{"formula": "bixbyite (Ia-3) In2O3 with a hydroxylated (111) face carrying bridging OH at an areal density of 3.4 nm⁻²", "case": "surface In atom (bonded to 5 O, and to F of the adsorbate; 1.4 Å below the adsorbate-free surface's top heavy atom; one of 2 alike) beside the adsorbed product of the step O-H* + WF6 → O-WF5* + HF, at a coverage of 0.56/nm²", "xc": "r2SCAN ΔSCF on r2SCAN+rVV10 geometries", "remark": "its lab check passed, but had no case like this; the product may have lower forms", "In 3d5/2 binding energy shift relative to the substrate peak [eV]": 0.34, "In 3d5/2 initial-state shift vs. the substrate line [eV]": 0.24, "screening component of the substrate-referenced indium 3d5/2 binding-energy shift [eV]": 0.10}